First-principles data

* RhIn6 intermetallic (space group P4/mmm, #123): HISS+SOC DOS within ~0.2 eV of E_F 0.396 states/eV per atom
* CuSnBi (space group F-43m), at 3 GPa: LDA average volume per atom 22.1 A^3/atom